1. cubic Al4Cu3NdO12 (Im-3): r2SCAN+U (remark: 4f moments left out) net spin moment 0.0 μB/atom
2. orthorhombic AlB6Cr6Si2 (Cmmm): DFT-PBEsol net spin moment 0.0 μB/atom
3. trigonal BeN2Ti (P3m1): DFT-r2SCAN net spin moment 0.0 μB/atom
4. NaInSnP2 (R3m): r2SCAN+rVV10 net spin moment 0.0 μB/atom
5. rhombohedral CoO6Rh3 (R3): DFT-r2SCAN (remark: the magnetic order is undecided) net spin moment 0.0 μB/atom
6. MgNb4O10 (P1): DFT-r2SCAN net spin moment 0.0 μB/atom
7. triclinic GeIn2PdS4 (P1): DFT-r2SCAN net spin moment 0.0 μB/atom
8. tetragonal La2O (P4/mmm): DFT-r2SCAN net spin moment 0.0 μB/atom
9. tetragonal AlHgInSe4 (I-4): HSE06+D3 net spin moment 0.0 μB/atom
10. cubic AuLi2 (Fm-3m): DFT-PBEsol net spin moment 0.0 μB/atom
11. LiZn3 (P6/mmm): DFT-r2SCAN net spin moment 0.0 μB/atom
12. tetragonal Pd5Sn5Ta4 (I-4): DFT-r2SCAN net spin moment 0.0 μB/atom
13. hexagonal Na2Te2 (disodium ditelluride) (P63/mmc): r2SCAN+rVV10 net spin moment 0.0 μB/atom
14. W2ReC3 (P-6m2): DFT-r2SCAN net spin moment 0.0 μB/atom
15. orthorhombic AgRa (Cmcm): DFT-r2SCAN net spin moment 0.0 μB/atom
16. tetragonal CLa4N2O (I4/mmm): DFT-PBEsol (remark: the magnetic order is undecided) net spin moment 0.1 μB/atom